formula; space group; functional; remark; result
CaLu2Au3; P4/mmm; DFT (PBEsol); -; "min. optical phonon freq. at Γ (imag. as negative) 42.44 1/cm; basal-plane ρe-ph at 300 K 14.69 μΩ cm; phonon resistivity ρph parallel to c at T = 300 K 24.95 μΩ cm; electron-phonon coupling constant λ 0.368; mean free path le of conduction electrons at 300 K 7.610 nm"
PbIrF6; R-3; r2SCAN meta-GGA; -; E_form -2.02 eV per atom
AuAl; P6/mmm; r2SCAN meta-GGA; without LO-TO splitting; highest phonon wavenumber at q = 0 (without LO–TO splitting) 314 1/cm
KSr2AsO; P4/mmm; DFT (PBEsol); -; "single-crystal elastic constant C13 11.53 GPa; single-crystal elastic constant C33 112.8 GPa; single-crystal elastic constant C44 23.63 GPa; νH 0.213; polycrystalline longitudinal sound velocity 4.751 km/s; shear sound speed (polycrystalline) 2.868 km/s"
AsSeCl; P3m1; rVV10; -; min. optical phonon freq. at Γ (imag. as negative) 99.89 1/cm
TiIr2Al; Fm-3m; SOGGA; -; "density of states within about 0.2 eV of the Fermi energy 1.208 states/eV per atom; average vF 2.138 10⁵ m/s"
Na3Ba3P2Sb; P-62m; r²SCAN+D4; -; E_form -0.99 eV per atom
Mo2Co3Cu; P-6m2; DFT (PBEsol); doubtful; E_form 0.20 eV per atom
antimony selenide bromide (SbSeBr); P3m1; HSE06+D3; -; highest phonon frequency at q = 0 for the cell used in the calculation 218.5 1/cm
Hf2BSe; P63/mmc; BLYP; -; calculated band-gap energy 0.00 eV
Sr2AgZn; P4/mmm; SG4; -; E_form -0.12 eV per atom
TaAl2W6Ti3; Imm2; DFT (PBEsol); -; E_form -0.05 eV per atom